When triclinic NiAu4S3 (P1) is calculated with r2SCAN+rVV10, the V/N is 17.2 Å³/atom.
When tetragonal Sn2BiF (P4/nmm) is calculated with r2SCAN+rVV10, the E_f is -0.66 eV/atom.
We ran r²SCAN on hexagonal TaCr2AlC2 (P63/mmc) and found that its V/N is 11.8 Å³/atom.
When tetragonal CuCrZrS4 (P4122) is calculated with HSE06, the theoretical bandgap is 1.11 eV.
When triclinic VMn4FeC2 (P-1) is calculated with r²SCAN, the V/N is 10.4 Å³/atom.
We ran PBEsol on Cr2CAs (P63/mmc) and found that its bulk elastic modulus is 221 GPa.
We ran r²SCAN on tetragonal YMn2Cm2O4NCl2 (P-4m2) and found that its V/N is 16.7 Å³/atom.
When monoclinic InTaF3 (P21/c) is calculated with r²SCAN, the magnetization M is 0.00 Bohr magnetons per atom.
When triclinic Bi2NiS5 (P1) is calculated with r2SCAN+rVV10, the magnetization M is 0.00 Bohr magnetons per atom.
When orthorhombic NaCoH4 (Cmcm) is calculated with r²SCAN, the V/N is 7.9 Å³/atom.
We ran r²SCAN on Ta4CoC2 (Cmcm) and found that its modulus of rigidity is 137 GPa and its Young's modulus of elasticity is 352 GPa.
When the (0001) surface of hexagonal Zn6FeGaO9 (P63/mmc) is calculated with r2SCAN+U (remark: may be polar), the γ_surf is 1.22 J/m².
We ran r²SCAN on rhombohedral ordered AgThNTe0.5Se0.5 (R3m) and found that its magnetization M is 0.00 Bohr magnetons per atom.
We ran r²SCAN on trigonal La2YCuO5 (P31m) and found that its V/N is 17.3 Å³/atom.
We ran r²SCAN on monoclinic Tl2Sn2TaO5 (P21/c) and found that its density is 7.75 g/cm³, its ΔE vs. competing phases is 46 meV per atom, its crystal binding energy relative to isolated atoms is 5.04 eV/atom and its density of states at the Fermi level is 0.04 per eV per atom.
As measured, ZrSiO4 (I41/amd) has a formation enthalpy of -2033.4 kJ/mol (zircon). We ran r²SCAN on ZrSiO4 (I41/amd) and found that its E_f is -3.42 eV/atom.